{"compound": "Na4TeO5", "space_group": "P-1", "method": "r2SCAN shifted to the HSE06 gap", "refractive index at long wavelengths": 1.70, "electronic permittivity": 2.88, "refractive index at 589 nm": 1.73, "birefringence at long wavelengths": 0.036, "birefringence at 589 nm": 0.041, "Abbe number": 36}
{"compound": "Ba2SrBi2", "space_group": "Ibam", "method": "r2SCAN+rVV10 shifted to the HSE06 gap", "refractive index at long wavelengths": 2.96, "electronic permittivity": 8.74, "refractive index at 589 nm": 3.90, "birefringence at long wavelengths": 0.128, "birefringence at 589 nm": 0.952, "onset of direct absorption at 1 per μm [eV]": 1.22}